Task: estimate the DFT-PBEsol result for P substituting for Si (site 5 of 7) in GeSi15 [R3] (1 in 30).
Answer: substitution energy -0.14 eV

Q: What does r2SCAN+SOC give for Br substituting for Se in Ti3NSe [Cmcm] (1 in 6) (remark: doubtful: it includes the strain energy of another functional's geometry)?
A: The substitution energy is 2.15 eV.

Q: What does MACE-MPA-0 (machine-learned potential) give for Sb substituting for Hg in Hg2Zn5Se7 [Imm2] (1 in 4)?
A: The substitution energy is 1.24 eV.

Task: estimate the SCAN+rVV10 result for Zn substituting for Ag (site 2 of 2) in Ag2SbAlTe4 [I-4] (1 in 10) (remark: doubtful: it includes the strain energy of another functional's geometry).
Answer: substitution energy 0.04 eV

Task: estimate the DFT-PBEsol result for As substituting for P in PuP [Fm-3m] (1 in 16).
Answer: substitution energy 0.40 eV

Q: What does DFT-PBEsol give for an As substitutional on Sn (As_Sn) in Ag2Sn [C2/m] (on 1 of 12 sublattice sites)?
A: The substitution energy is 0.31 eV.

Q: What does optB88-vdW give for an In substitutional on Ge (In_Ge) (next to 2 Ir and 2 Ni) in Ge4IrLa2Ni3 [Cmm2] (on 1 of 12 sublattice sites) (remark: doubtful: it includes the strain energy of another functional's geometry)?
A: The substitution energy is 0.85 eV.

Task: estimate the DFT-r2SCAN result for a Cu substitutional on Ir (Cu_Ir) in IrNiTaZn [I-4m2] (on 1 of 8 sublattice sites).
Answer: substitution energy 1.84 eV

Q: What does TM give for an Al substitutional on Fe (Al_Fe) in Cl4FePd [I-4] (on 1 of 4 sublattice sites)?
A: The substitution energy is -2.32 eV.

Task: estimate the BEEF-vdW result for Zr substituting for Ga in zinc-blende GaN [F-43m] (1 in 16) (remark: doubtful).
Answer: substitution energy -0.24 eV

Task: estimate the DFT-HSE06 result for Rb substituting for K in KGeTe3 [P-1] (1 in 6) (remark: doubtful: it includes the strain energy of another functional's geometry).
Answer: substitution energy -0.07 eV

Q: What does mBEEF give for a Cd substitutional on Ga (Cd_Ga) in AlGa2In3Sb6 [P-4m2] (on 1 of 4 sublattice sites) (remark: doubtful: it includes the strain energy of another functional's geometry)?
A: The substitution energy is 0.52 eV.

Task: estimate the r2SCAN+rVV10 result for a Si substitutional on Ni (Si_Ni) in NiOZr3 [Cmcm] (on 1 of 6 sublattice sites).
Answer: substitution energy -0.71 eV

Task: estimate the rev-vdW-DF2 result for a Sb substitutional on S (Sb_S) in SSeW [P-6m2] (on 1 of 8 sublattice sites).
Answer: substitution energy 2.65 eV

Task: estimate the r2SCAN+rVV10 result for a N substitutional on S (N_S) in MoSTe [Pnma] (on 1 of 8 sublattice sites).
Answer: substitution energy 1.63 eV

Task: estimate the DFT (LDA) result for a Bi substitutional on Nb (Bi_Nb) in AlNbO6Sr2 [Fm-3m] (on 1 of 4 sublattice sites) (remark: doubtful: it includes the strain energy of another functional's geometry).
Answer: substitution energy 8.02 eV

Q: What does PET-OMat-S (machine-learned potential) give for Fe substituting for W in hexagonal WC [P-6m2] (1 in 18)?
A: The substitution energy is 1.85 eV.

Q: What does MACE-MPA-0 (machine-learned potential) give for a P substitutional on Se (P_Se) in Al2MgSe4 [P-42m] (on 1 of 16 sublattice sites)?
A: The substitution energy is 1.68 eV.

Q: What does DFT (LDA) give for a C substitutional on N (C_N) in Mo3N2 [R-3m] (on 1 of 14 sublattice sites) (remark: doubtful: it includes the strain energy of another functional's geometry)?
A: The substitution energy is 1.60 eV.

Task: estimate the MS-PBEl result for a Sb substitutional on Ta (Sb_Ta) in Re3S4TaTe4 [R3m] (on 1 of 4 sublattice sites) (remark: doubtful: it includes the strain energy of another functional's geometry).
Answer: substitution energy 2.74 eV

Task: estimate the r2SCAN+SOC result for an In substitutional on Zn (In_Zn) in Mg3Pt4Zn [C2/m] (on 1 of 4 sublattice sites).
Answer: substitution energy 0.11 eV

Q: What does DFT-PBEsol give for Cu substituting for Pd in Cs2PdSb2 [C2/c] (1 in 6)?
A: The substitution energy is 1.05 eV.

Task: estimate the DFT-PBEsol result for Sc substituting for Ti in TiVAl2 [P4/mmm] (1 in 9).
Answer: substitution energy 0.30 eV

Q: What does DFT-PBEsol give for a Gd substitutional on Y (Gd_Y) in Ga3Pt3Y [R-3] (on 1 of 4 sublattice sites)?
A: The substitution energy is 0.16 eV.